Simulation summary

Formula & Space group & System & Method & Remark & Result \\
\hline
Cr1 O7 P2 & P21, #4 & - & r2SCAN+U & without LO-TO splitting & top optical phonon 1232 cm-1 \\
langasite-type Ba3Fe3TaSi2O14 & - & - & DFT (r2SCAN) & - & bulk modulus 93 GPa \\
Br1 Te1 Y1 & Pmmn, #59 & temperature: 300 & Boltzmann equation in the hybrid HSE06+D3 & - & mean lattice thermal conductivity at 300 K by the Boltzmann equation in HSE06 4.03 W/(m K); lattice thermal conductivity in its worst direction at 300 K by the Boltzmann equation in HSE06 1.15 W/(m K); ratio of the best direction's lattice thermal conductivity to the worst's at 300 K by the Boltzmann equation in HSE06 4.90; mean width of the phonons, as a share of their frequency, at 300 K by the Boltzmann equation in HSE06 1.80 %; share of the lattice thermal conductivity that is tunnelling between modes at 300 K by the Boltzmann equation in HSE06 2.00 % \\
Zr5AlPb3 & P63/mcm & - & the Boltzmann equation for a metal (on r2SCAN's electron-phonon coupling, with PBEsol's spin-orbit correction) & - & mean free path of electrons at 300 K in r2SCAN, with any correction for spin-orbit coupling 3.3 nm; phonon-limited resistivity at 300 K in r2SCAN, with any correction for spin-orbit coupling 85.32 μΩ cm; resistivity at 300 K of a square wire 8 nm wide in r2SCAN, with any correction for spin-orbit coupling 52.3 μΩ cm; Drude lifetime of the electrons at 300 K in r2SCAN, with any correction for spin-orbit coupling 9.5 fs; ratio of the highest to the lowest resistivity by direction 3.67; phonon-limited resistivity at 300 K along the best direction 43.94 μΩ cm \\
B4 W1 Y1 & Pbam, #55 & - & DFT (r2SCAN) & - & energy of formation -0.64 eV/atom \\
ordered In0.75Al0.25P & P-43m, #215 & - & strained cells' levels (r2SCAN, without spin-orbit coupling) & - & electrons' deformation potential 6.4 eV \\
Bi1 Sc4 Te3 & P63/mmc, #194 & no spin & r2SCAN+rVV10 & - & energy of formation -1.24 eV/atom \\
Ag2 Ga2 S3 Te1 & C2, #5 & (001) surface & DFT (r2SCAN) & - & surface energy 0.36 J/m2 \\